Simulation summary

compound; symmetry; case; functional; remark; result
Ta₅VAu₂; P4̄m2; -; PBEsol+DMFT; -; "largest screened d-shell local moment in the paramagnetic phase 1.131 Bohr magnetons; largest instantaneous d-shell magnetic moment 2.130 Bohr magnetons; quasiparticle mass enhancement 1.446"
InFeGaF₆; C2; -; HISS; -; net magnetic moment μ 0.4 Bohr magnetons per atom
Zn₄O₃S; I4̄2m; -1.6% uniaxial deformation along [110]; DFT-r2SCAN; -; atomic volume 13 Å³/atom
RaBi₂O₆; P3̄1m; -; DFT-PBEsol; -; atomic volume 18 Å³/atom
Sr₄GaSi₃; Pmm2; +1% uniaxial deformation along [001]; DFT-PBEsol; -; "DOS near E_F (about ±0.2 eV) 0.400 states/eV per atom; E_strained − E_unstrained 0.476 meV per atom; σ (uniaxial, tension positive) 0.523 GPa"
TiNbCo₅Pt; Pmm2; -; DFT-PBEsol; -; enthalpy of formation -0.4 eV/atom
Pt₇Pd; Fm3̄m; -; DFT-r2SCAN; -; atomic volume 15 Å³/atom
AgYS₂O₈; C2/m; -; DFT-PBEsol; -; atomic volume 16 Å³/atom
Mg₅Zr₄; I4/mmm; biaxial ε_∥ = -2%, (110) plane; DFT-r2SCAN; -; atomic volume 22 Å³/atom
Mo₆SnSi; P4/mmm; -; DFT-PBEsol; -; "DOS near E_F (about ±0.2 eV) 0.832 states/eV per atom; G_VRH 56.95 GPa; Young's modulus (Voigt–Reuss–Hill average) 158.3 GPa; elastic constant C11 322.4 GPa; elastic constant C12 192.7 GPa; elastic constant C13 208.9 GPa"
Mg3Cd3Se4Te2; P3m1; -; AM05; -; electron effective mass 0.12 m_0
alpha-KrF₂; -; at a pressure of 4 GPa; DFT (LDA); -; atomic volume 14 Å³/atom
Ge₇Si₅; Pm; -; DFT-r2SCAN; -; theoretical bandgap 0.6 eV
PtCd₂Ag₂; Cm; -; DFT-PBEsol; -; theoretical bandgap 0.0 eV
SiSb₄Se₇; P3̄m1; -; r²SCAN+rVV10; -; "G_VRH 24.54 GPa; Young's modulus (Voigt–Reuss–Hill average) 60.51 GPa; elastic constant C11 96.35 GPa; elastic constant C12 25.23 GPa; elastic constant C13 20.52 GPa"
YNi₂TaO₆; R3; keeping the ScNi₂TaO₆ lattice; CHGNet 0.3.0 (machine-learned potential); -; compression modulus 186 GPa
SnTaMoS₆; P3m1; -; M06-SX; -; DOS near E_F (about ±0.2 eV) 0.179 states/eV per atom
MnNiZn6; I4/mmm; at 6 GPa; DFT (LDA); -; "DOS near E_F (about ±0.4 eV) 0.399 states/eV per atom; maximum local spin moment 2.169 Bohr magnetons"
Ga₂TeSe; P3m1; -; SevenNet-0+D3(BJ) (machine-learned potential); -; compression modulus 28 GPa
Fe₄CoPt₃B₄; Amm2; -; PET-OMat-S (machine-learned potential); -; atomic volume 10 Å³/atom
LaZr₂Sn; Cmcm; -; DFT-r2SCAN; -; theoretical bandgap 0.0 eV
MoCo₅; Cmmm; -; BEEF-vdW; -; enthalpy of formation 0.1 eV/atom
GeSeTe; P2₁/m; -; LDA+SOC; -; DOS near E_F (about ±0.2 eV) 0.103 states/eV per atom
Y₆Rh₂Al₅SnGe₄; Amm2; -; r²SCAN-L; doubtful: it includes the strain energy of another functional's geometry; enthalpy of formation -0.9 eV/atom